DFT results

We ran r²SCAN+rVV10 on a monolayer of SnSe isostructural with SnS (at +2% biaxial strain, uniform polarization reversal at fixed lattice, s is the path length over all atoms) (remark: not checked against measurements) and found that its polar displacement of the metals along the armchair axis at s = 0.14 Å is 0.37 Å, its polar displacement of the metals along the armchair axis at s = 0.31 Å is 0.26 Å, its polar displacement of the metals along the armchair axis at s = 0.51 Å is 0.10 Å, its polar displacement of the metals along the armchair axis at s = 0.63 Å is 0.05 Å and its polar displacement of the metals along the armchair axis at s = 0.8 Å is 0.00 Å.